r²SCAN gives Ca2Rh [Fm-3m] a volume per atom of 27.1 Å^3/atom.
PBEsol gives a (0001)-oriented surface of hexagonal K3Bi [P6_3/mmc] (10.9 Å thick) an electron affinity (EA) of 2.11 eV.
r²SCAN+rVV10 predicts that trigonal RuRhCoAl [P3m1] has a volume per atom of 13.1 Å^3/atom.
HSE06 gives tetragonal WPt6Zn [P4/mmm] an average DOS within approximately ±0.4 eV of the Fermi level of 0.374 states/eV per atom.
r²SCAN predicts that a Hg_Cd^0 center in orthorhombic ordered Cd0.25Hg0.75S0.5Te0.5 [Amm2] (32 atoms per supercell, pure elements as reference) has a ΔE_f of 0.93 eV.
HSE06 gives orthorhombic Sr2SnO4 [Cmce] a volume per atom of 14.8 Å^3/atom.
PBEsol gives a Rh_Co center (next to 8 Co, 2 Ta and 2 Ti) in monoclinic Ti2TaCo7Pt2 [P2/m] (on 1 of 14 sublattice sites) (remark: doubtful: it relaxed to a cell whose proportions differ from the given one's by over 8%) a substitution energy E_sub of -0.43 eV.
optB86b-vdW gives a (11-20)-oriented surface of rhombohedral CuAl3 [R-3m] (4.2 Å thick) (remark: doubtful: it includes the strain energy of another functional's geometry) a surface energy per unit area of 1.23 J/m^2.
r²SCAN predicts that a (010)-oriented surface of monoclinic Ag2In5Sn [Cm] (6.4 Å thick) (remark: doubtful) has a vacuum work function of 4.17 eV.
r²SCAN predicts that a Bi_V center in paramontroseite VO2 [Pnma] (on 1 of 8 sublattice sites) has an average DOS within approximately ±0.4 eV of the Fermi level of 0.333 states/eV per atom, a spin polarization near the Fermi level of 95.67 %, a net magnetic moment of the simulation cell (spin only) of 6 μ_B and a highest spin moment of any atom of 1.020 μ_B.
HSE06 predicts that orthorhombic Hf2CuSi4 [Cmcm] has a computed band gap of 0.00 eV.
HSEsol predicts that tetragonal La2Pd4As3Te [P-4m2] has an average DOS within approximately ±0.4 eV of the Fermi level of 0.364 states/eV per atom.
HISS predicts that an O_i^0 center in rhombohedral MgSc2MoO6 [R3] (40 atoms per supercell) (remark: doubtful) has a computed width of the largest electronic gap close to E_F of 2.385 eV.
r²SCAN gives Br substituting for Se in Cu2HfS2Se [P-1] (1 in 4) a substitution energy E_sub of 1.15 eV.
PET-OMat-S (machine-learned potential) gives SrMgZn2Ge2 [P-3m1] a C44 of 15.95 GPa, a ν_VRH of 0.363, a longitudinal sound velocity v_l (polycrystalline) of 3.423 km s⁻¹, a speed of sound (shear waves, polycrystal) of 1.585 km s⁻¹ and a θ_D^el of 192.0 K.
r²SCAN gives a (100)-oriented surface of tetragonal LaPd2Sb2 [P4/nmm] (9.3 Å thick) a surface energy per unit area of 0.79 J/m^2.
r²SCAN+rVV10 predicts that an O_i^0 center in tetragonal CaMg14Zr [P4/mmm] (32 atoms per supercell) has an average DOS within approximately ±0.4 eV of the Fermi level of 0.520 states/eV per atom.
PBEsol gives Sb substituting for Se (site 2 of 3) in HfPt2S3Se3 [P3m1] (1 in 12) (remark: doubtful: it includes the strain energy of another functional's geometry) a substitution energy E_sub of 2.17 eV.
r²SCAN gives a Hg_Al center in YAP (YAlO3) (on 1 of 8 sublattice sites) a substitution energy E_sub of 10.80 eV.
HSE06 predicts that a Ge_Sn^0 center (next to 2 Ge and 2 Si) in orthorhombic SnGe2Si4 [Imm2] (28 atoms per supercell) has a computed width of the largest electronic gap close to E_F of 0.772 eV and a computed HOMO-LUMO gap of 0.772 eV.
r²SCAN gives a neutral Ba vacancy in BaSrMg4 [F-43m] (24-atom cell) a mean outward NN displacement Δr around the defect of -0.017 angstrom and a largest host-atom relaxation distance of 0.201 angstrom.
When V (bcc, Im-3m) is measured, the work function is 4.3 eV (photoelectric emission). PBEsol gives a (001)-oriented surface of cubic V [Fd-3m] (6.3 Å thick) a vacuum work function of 3.52 eV.
PET-OMat-S (machine-learned potential) gives P substituting for Sb in Na2AuSb [Cmcm] (1 in 8) a substitution energy E_sub of -0.01 eV.
rVV10 gives monoclinic Sc2BiSbTe6 [Pm] a computed minimum direct band gap of 0.760 eV.
HSE06 gives a film, in (100) orientation, of BaPdGe3 (~9 Å thick, outermost Pd replaced by Rh) a vacuum work function of 3.70 eV.
vdW-DF3-opt2 predicts that monoclinic Cd4ZnHgS6 [Cm] has a conduction-band effective mass of 0.08 mₑ.
PBEsol+DMFT gives orthorhombic NiCu2Ru6 [Immm] a largest persistent d-electron local moment in the paramagnet of 0.147 μ_B, a largest instantaneous d-electron local moment of 1.589 μ_B and a quasiparticle mass renormalization of 1.274.
r²SCAN+SOC predicts that a Sc_Sb^0 center (site 2 of 2) in hexagonal ScSb [P6_3/mmc] (32-atom supercell, Sb-rich conditions) (remark: doubtful: it includes the strain energy of another functional's geometry) has a ΔE_f of 6.94 eV.
r²SCAN predicts that a Pt_Se^0 center (site 3 of 4) in a sheet of Hf2PtSe4Te2 (27 atoms per supercell) has an electron affinity (EA) of 4.89 eV.
r²SCAN predicts that the (110) surface of CoPtNi2Al4 [P4mm] (6.1 Å film) has an average DOS within approximately ±0.2 eV of the Fermi level of 0.388 states/eV per atom, a spin polarization near the Fermi level of 0.10 % and a highest spin moment of any atom of 1.224 μ_B.
PBEsol+DMFT gives a (110)-oriented surface of tetragonal Ti4Nb4Ir [I4/mmm] (13.6 Å thick) a largest persistent d-electron local moment in the paramagnet of 0.198 μ_B, a largest instantaneous d-electron local moment of 1.789 μ_B and a quasiparticle mass renormalization of 1.158.
PBEsol predicts that a (10-10)-oriented surface of hexagonal Ta2Mn3Si [P6_3/mmc] (4.2 Å thick) has a surface energy per unit area of 3.53 J/m^2.